Computed values

formula; case; theory; remark; surface density that minimises the energy per adsorbed molecule (3.2, 3.74 and 4.48 compared) [molecules/nm²]
clean TiN(100) surface; ordered monolayer of the phosphonic acid C18H39O3P (R-PO(OH)2 → RPO3* + H2, R = octadecyl); optB88-vdW on rev-vdW-DF2 geometries; "this kind of calculation missed its lab check; at one density or more, includes a rearrangement of the surface"; 3.20